DFT results

| Compound | Space group | Case | Theory | Remark | Result |
|---|---|---|---|---|---|
| tetragonal NbAl₃ | No. 139 | D0₂₂ type, tensile loading along [100] superimposed on 4 GPa hydrostatic pressure held fixed, remaining stresses relaxed, stress and strain referred to the pressurized reference state | r2SCAN | - | ΔH at tensile strain ε = 1% 1.1 meV atom⁻¹; ΔH at tensile strain ε = 2.5% 7.0 meV atom⁻¹; ΔH at tensile strain ε = 5% 27.4 meV atom⁻¹; ΔH at tensile strain ε = 7.5% 60.0 meV atom⁻¹; ΔH at tensile strain ε = 10% 103.3 meV atom⁻¹; ΔH at tensile strain ε = 12.5% 155.4 meV atom⁻¹ |
| ZnO | P63mc | wurtzite structure, under a constant hydrostatic tension of 2 GPa, in tension along [0001], other stresses relaxed, stress and strain counted from the hydrostatic state | r2SCAN | - | ΔH at tensile strain ε = 1% 0.6 meV atom⁻¹; ΔH at tensile strain ε = 2.5% 3.6 meV atom⁻¹; ΔH at tensile strain ε = 5% 14.9 meV atom⁻¹; ΔH at tensile strain ε = 7.5% 34.4 meV atom⁻¹; ΔH at tensile strain ε = 10% 62.0 meV atom⁻¹; ΔH at tensile strain ε = 12.5% 97.5 meV atom⁻¹ |
| cubic InAs | No. 216 | constant hydrostatic P = −2 GPa, tension ∥ [111], other σ_ij relaxed, σ and ε referenced to the state under P alone | r2SCAN | - | ΔH at tensile strain ε = 14.1% 127.5 meV atom⁻¹; ΔH at tensile strain ε = 15% 140.8 meV atom⁻¹; ΔH at tensile strain ε = 16.2% 158.4 meV atom⁻¹; ΔH at tensile strain ε = 17.5% 175.3 meV atom⁻¹ |
| hexagonal Co | No. 194 | [0001] tensile test at a constant confining pressure of 4 GPa, other stresses relaxed, stress and strain measured from the hydrostatically compressed state | PBEsol | past the first instability in PBEsol | ΔH at tensile strain ε = 27.5% 546.9 meV atom⁻¹; ΔH at tensile strain ε = 30% 613.2 meV atom⁻¹; ΔH at tensile strain ε = 32.5% 678.8 meV atom⁻¹; ΔH at tensile strain ε = 35% 743.7 meV atom⁻¹ |